Calculations on a manganese-for-boron substitution (Mn_{B}) in cubic boron nitride (charge +2, spin 1, about Td symmetry, nucleus: B with 4 N at 1.56 to 1.58 Å, 4.44 Å from the atom with the most spin, mean of 12 alike) with r2SCAN on HSE06 geometries (remark: in a test radical the isotropic part was over 25% off the all-electron value) yield a ¹¹B Fermi contact term A_iso of 0.05 MHz and an axial part b of the boron-11 hyperfine tensor (where A∥ = a + 2b) of 0.29 MHz. Calculations on a boron-for-aluminum substitution paired with a native nitrogen interstitial (B_{Al}–N_{i}) in wurtzite aluminum nitride in No. 186 (charge +1, spin 1, about Cs symmetry, nucleus: B with 4 N at 1.61 to 1.63 Å, part of the defect, 1.62 Å from the atom with the most spin) with PBEsol on HSE06 geometries (remark: the ground state is unsure) yield a ¹¹B Fermi contact term A_iso of 13.2 MHz, an axial part b of the boron-11 hyperfine tensor (where A∥ = a + 2b) of 4.73 MHz, a nuclear quadrupole coupling constant of ¹¹B of 1.03 MHz and an atomic spin population (Voronoi partitioning) of 0.056 electrons. Calculations on a boron-for-carbon substitution paired with a phosphorus-for-carbon substitution (B_{C}–P_{C}) in 4H-silicon carbide (4H polytype, charge +1, spin 1/2, on the quasi-cubic site of C and the quasi-cubic site of C, about C1 symmetry, nucleus: B with 4 Si at 1.93 to 2.01 Å, part of the defect and with the most spin) with PBEsol on HSE06 geometries yield a ¹¹B Fermi contact term A_iso of 10.3 MHz, an axial part b of the boron-11 hyperfine tensor (where A∥ = a + 2b) of 16.7 MHz, a nuclear quadrupole coupling constant of ¹¹B of 1.51 MHz and an atomic spin population (Voronoi partitioning) of 0.243 electrons.